{"compound": "atomic N on the Si-terminated tetragonal MoSi2(112) surface", "system": "1.2 N atoms/nm², most stable site", "method": "r²SCAN+rVV10 on rescaled rev-vdW-DF2 geometries", "remark": "the same calculation in rev-vdW-DF2 missed its lab check on pure metals", "E_ads(N) vs. NH3(g) − 3/2 H2(g) (exothermic if < 0) [eV]": -0.03}
{"compound": "atomic Cl on the Al/Rh-terminated RhAl(110) surface", "system": "1.3 Cl atoms/nm², most stable site", "method": "r²SCAN+rVV10 on rescaled rev-vdW-DF2 geometries", "remark": "the same calculation in rev-vdW-DF2 missed its lab check on pure metals", "adsorption energy (Cl taken from gaseous HCl minus ½ H2, negative if exothermic) [eV]": -1.32}
{"compound": "AlMe3 adsorbed on the bare (110) surface of GaP", "system": "coverage 0.80 per nm², intact", "method": "RPBE-D3//r²SCAN+rVV10", "remark": "the same calculation in r2SCAN+rVV10 missed its lab check", "adsorption energy relative to ½ Al2Me6 [eV]": -0.73}
{"compound": "AlCl3/Si(100)-(2×1)-Br (one Br bonded to each dimer atom)", "system": "coverage 0.85 per nm², intact", "method": "ωB97M-V//r²SCAN+rVV10", "remark": "not checked against measurements", "adsorption energy relative to ½ Al2Cl6 [eV]": 0.13}